{"formula": "Zn3Pd", "sg": "No. 139", "xc": "DFT (PBEsol)", "near-Fermi-level density of states (DOS, window half-width ≈ 0.2 eV) [states/eV per atom]": 0.222, "mean Fermi speed [10⁵ m/s]": 10.46}
{"formula": "ZnHg3Cd4S8", "sg": "No. 6", "case": "neutral antisite mercury on the cadmium sublattice (HgCd) (site 3 of 4), 32-atom simulation cell, with respect to the elemental phases", "xc": "r2SCAN meta-GGA", "formation enthalpy [eV]": 1.20}
{"formula": "MnSr3N3", "sg": "No. 63", "case": "cadmium-for-manganese substitution (CdMn), substituted fraction x = 1/4", "xc": "CAM-B3LYP", "remark": "doubtful: the result may owe much to the strain of another method's geometry", "computed largest spacing between adjacent energy levels near the Fermi level [eV]": 3.409, "computed HOMO-LUMO energy gap ΔE_HL [eV]": 3.409}
{"formula": "GaInAg2Ca4", "sg": "No. 166", "case": "(11-20) surface, slab thickness = 5.2 Å", "xc": "r2SCAN meta-GGA", "surface energy [J m⁻²]": 0.66}
{"formula": "SbTeBr", "sg": "No. 156", "xc": "N12", "computed E_gap [eV]": 0.81}
{"formula": "AgYMg4", "sg": "No. 51", "xc": "DFT (PBEsol)", "near-Fermi-level density of states (DOS, window half-width ≈ 0.4 eV) [states/eV per atom]": 0.506}
{"formula": "WSSe", "sg": "No. 62", "xc": "rVV10", "remark": "doubtful", "CBM effective mass [m_e]": 0.55}
{"formula": "ordered AlP0.5As0.5", "sg": "No. 187", "case": "(11-20) surface, slab thickness = 5.5 Å", "xc": "r2SCAN meta-GGA", "remark": "doubtful: so small a gap may close between the k-points", "computed E_gap [eV]": 0.07}
{"formula": "Ni2CaP4", "sg": "No. 70", "case": "(010) surface, slab thickness = 11.5 Å", "xc": "r2SCAN meta-GGA", "mean NN distance [Å]": 2.262, "separation of the film's two opposite outermost atomic planes [Å]": 10.44, "minimum nearest-neighbour distance [Å]": 2.104}
{"formula": "RuTa5", "sg": "No. 65", "case": "(010) surface, slab thickness = 20.5 Å", "xc": "r2SCAN meta-GGA", "surface energy [J m⁻²]": 2.83}
{"formula": "AlLiRb2H6", "sg": "No. 225", "case": "(110) surface, slab thickness = 8.4 Å", "xc": "r2SCAN meta-GGA", "surface energy [J m⁻²]": 0.41}
{"formula": "Sn2Pt5", "sg": "No. 123", "xc": "PET-OMat-S (machine-learned potential)", "formation energy per atom [eV atom⁻¹]": -0.36}
{"formula": "AuCd-type PtMo", "xc": "r2SCAN meta-GGA", "near-Fermi-level density of states (DOS, window half-width ≈ 0.2 eV) [states/eV per atom]": 0.656, "mean Fermi speed [10⁵ m/s]": 4.004}
{"formula": "NiRh", "sg": "No. 141", "case": "(100) surface, slab thickness = 5.4 Å", "xc": "r2SCAN meta-GGA", "remark": "doubtful", "work function Φ [eV]": 4.86}
{"formula": "NbRu3Co2Al4", "sg": "P4mm", "xc": "HSE06 hybrid DFT", "computed E_gap [eV]": 0.00}
{"formula": "Zn3TlInSe6", "sg": "R3", "xc": "DFT (PBEsol)", "atomic volume [Å³/atom]": 25.1}
{"formula": "Co7Ti4Ge6", "sg": "No. 229", "case": "molybdenum-for-titanium substitution (MoTi), substituted fraction x = 1/8", "xc": "r2SCAN meta-GGA", "remark": "doubtful: the cells may be in different spin or electronic states, so their differences needn't come from the stated change", "near-Fermi-level density of states (DOS, window half-width ≈ 0.4 eV) [states/eV per atom]": 0.572, "degree of spin polarisation around E_F [%]": 17.77, "net spin magnetization integrated over the cell [Bohr magnetons]": 15.72, "maximum spin magnetic moment on a single atom [Bohr magnetons]": 1.258}
{"formula": "PdHf5", "sg": "No. 10", "xc": "r2SCAN meta-GGA", "near-Fermi-level density of states (DOS, window half-width ≈ 0.4 eV) [states/eV per atom]": 1.114}
{"formula": "ThCu2P2", "sg": "P-3m1", "case": "(11-20) surface, 5.9 Å film", "xc": "HSE12s", "computed E_gap [eV]": 0.46}
{"formula": "Zn2Au2Ni", "sg": "No. 12", "xc": "r2SCAN meta-GGA", "atomic volume [Å³/atom]": 14.6}
{"formula": "GaCuLa", "sg": "No. 189", "xc": "r2SCAN meta-GGA", "near-Fermi-level density of states (DOS, window half-width ≈ 0.2 eV) [states/eV per atom]": 0.538}
{"formula": "TaMoN", "sg": "P4/nmm", "xc": "r2SCAN meta-GGA", "unit-cell parameter a [Å]": 3.077, "lattice parameter c [Å]": 7.816, "lab value": "a = 3.081, c = 7.8 Å (Z phase, filled θ-CuTi type)"}
{"formula": "manganese monoboride", "sg": "No. 63", "case": "carbon-for-boron substitution (CB), doped with 25% carbon", "xc": "PBEsol+DMFT", "largest persistent d-electron local moment in the paramagnet [Bohr magnetons]": 1.173, "largest instantaneous d-shell magnetic moment [Bohr magnetons]": 2.192}
{"formula": "NbK2RbO4", "sg": "No. 121", "case": "(100) surface, slab thickness = 11.8 Å", "xc": "DFT (PBEsol)", "computed min. direct gap [eV]": 3.081}
{"formula": "Al3In3P5Sb", "sg": "No. 156", "case": "germanium-for-aluminum substitution (GeAl) (site 2 of 3), substituted fraction x = 1/12", "xc": "DFT-LDA", "near-Fermi-level density of states (DOS, window half-width ≈ 0.4 eV) [states/eV per atom]": 0.098}
{"formula": "ordered Si0.5Ge0.5", "sg": "No. 146", "case": "neutral silicon vacancy (VSi) (next to 2 Ge and 2 Si), supercell size: 32 atoms, chemical potential limit: Si-rich", "xc": "DFT (PBEsol)", "formation enthalpy [eV]": 1.22}
{"formula": "Cu5CsSe3", "sg": "No. 51", "case": "(100) surface, slab thickness = 5.0 Å", "xc": "DFT (PBEsol)", "conduction band minimum below the vacuum level [eV]": 3.69}
{"formula": "MnZnY2O6", "sg": "No. 12", "case": "vanadium-for-manganese substitution, substituted fraction x = 1/4", "xc": "r2SCAN meta-GGA", "substitution energy [eV]": -1.36}
{"formula": "Sn6Fe6Hf", "sg": "No. 191", "xc": "DFT (PBEsol)", "remark": "not the ground state", "unit-cell parameter a [Å]": 5.279, "lattice parameter c [Å]": 8.753, "mass density [g cm⁻³]": 9.637, "mean NN distance [Å]": 2.684, "minimum nearest-neighbour distance [Å]": 2.639}
{"formula": "Pb2Mg2As2O8ClF", "sg": "C2", "xc": "r2SCAN meta-GGA", "remark": "doubtful: the cell and its end members may not have kept one structure", "excess enthalpy over a mechanical mixture of C2/c PbMgAsO4F and C2/c PbMgAsO4Cl [meV atom⁻¹]": 10.61}
{"formula": "Sn5Ge7", "sg": "No. 3", "xc": "optB88-vdW", "near-Fermi-level density of states (DOS, window half-width ≈ 0.4 eV) [states/eV per atom]": 0.086}
{"formula": "MoAg2Te4", "sg": "No. 111", "xc": "PBEsol+DMFT", "largest persistent d-electron local moment in the paramagnet [Bohr magnetons]": 0.062, "largest instantaneous d-shell magnetic moment [Bohr magnetons]": 1.788, "quasiparticle mass renormalisation": 1.048}